First-principles data

## Hg3BeSe4 [I-42m], interstitial Fe
r2SCAN+rVV10 results
volume occupied by a single inserted Fe atom: 22.0 Å^3
M_tot(host cell + one Fe atom) − M_tot(host cell): 3.13 μB